| Compound | Case | Theory | Remark | Result |
|---|---|---|---|---|
| amorphous SiO2 with 4.1 F per nm² | reaction F* + RuO4 → RuO4F* (bound by one of its O in the place of that F), 1.45 nm² cell | rev-vdW-DF2//r2SCAN+rVV10 | r2SCAN+rVV10 missed its lab check on barriers; one patch of a glass that a learned potential made; the saddle may be that of another motion; the slab has a lower form | activation barrier from the adsorbed state 1.54 eV; energy of the transition state with respect to the separated reactants 1.14 eV |
| a-InGaZnO4 obtained at a quenching rate of 3 K ps⁻¹ | O atom (bonded to 2 In and 1 Ga; to 2 In and 2 Ga without the defect; 3.22 Å from the defect) at an O vacancy (charge 0; the missing O was bonded to 1 In, 1 Ga and 2 Zn; nearest metals Zn at 1.4 Å, Zn at 1.7 Å, In at 2.3 Å, Ga at 2.7 Å and Ga at 3.1 Å) | r²SCAN | not checked against measurements; a learned potential made the glass; includes a lasting rearrangement of the glass; with the core hole its sign may differ | initial-state chemical shift of the O 1s binding energy from its mean in the defect-free film -0.43 eV; initial-state O 1s core-level binding energy shift relative to the same atom in the defect-free structure -0.17 eV |